We ran HSE06 at r²SCAN's lattice on N on O's site next to N on O's site in monoclinic HfO2 (space group P21/c) (charge +3, at a 3-fold site of O, C1 symmetry, local vibrational mode: the only one, mainly a stretch of N-N) (remark: its lab check passed, but had no case like this) and found that its ω_harm is 1987 1/cm. When the band of the bend of OH bonded to Hf and Si (mixed with the bend of OH bonded to Si; motion of the slab's own bonds; 2 modes per cell) at the reacting site after the step Hf-O-H* + SiH3(NiPr2) → Hf-O-SiH3* + HNiPr2 (earlier: HfCl4 binds at O-H and loses Cl as HCl, then H2O replaces the grafted group's Cl with OH, releasing HCl (three times)) on Q³ α-cristobalite SiO2(101) surface (4.9 SiOH nm⁻²) (1.6 nm² supercell) is calculated with PBEsol (remark: such values missed their lab check in r2SCAN+rVV10; the product may have lower forms), the intensity-weighted harmonic frequency ΣI_iω_i/ΣI_i is 984 1/cm. We ran r²SCAN+rVV10 on the band of the symmetric C-H stretch of CH3 bonded to C (3 modes per cell) at the reacting site after the step O-H* + Hf(NEtMe)4 → O-Hf(NEtMe)3* + HNEtMe on Si(100)-(2×1):H,OH (one of each per dimer, OH at the same end of every dimer in a row) (1.2 nm² supercell) (remark: the product may have lower forms) and found that its intensity-weighted harmonic frequency ΣI_iω_i/ΣI_i is 3014 1/cm, its Morse-corrected vibrational frequency is 2885 1/cm and its harmonic wavenumber ν̃ of the deuterated analogue (D instead of H) is 2165 1/cm. We ran HSE06 at r²SCAN's lattice on O_{i}-O_{i} in beta-Si3N4 (charge 0, C1 symmetry, local vibrational mode: the 2nd highest of 2 found about its light atoms, in a phonon gap) (remark: its lab check passed, but had no case like this; further local modes may be missing; may lie within the host's longitudinal optical band) and found that its ω_harm is 770 1/cm. We ran r²SCAN+rVV10 on the band of the bend of SiH bonded to three C (10 modes per cell) at the reacting site before the step Si-H* + MoO2Cl2 → Si-MoO2Cl* + HCl on 4H-SiC(0001) surface with each topmost Si atom terminated by one H (1.0 nm² supercell) and found that its intensity-weighted harmonic frequency ΣI_iω_i/ΣI_i is 782 1/cm and its harmonic wavenumber ν̃ of the deuterated analogue (D instead of H) is 579 1/cm. When the band of the symmetric Ge-H stretch of GeH2 bonded to two Ge (2 modes per cell) at the reacting site before the step H* + H* → H2(g) (with both atoms from the first of two neighbouring top atoms that aren't dimerised (GeH-H and GeH-H); each site atom also has an outer H) on hydrogen-terminated Ge(001) 2×1 surface (2.6 nm² supercell) is calculated with rev-vdW-DF2, the intensity-weighted harmonic frequency ΣI_iω_i/ΣI_i is 1982 1/cm.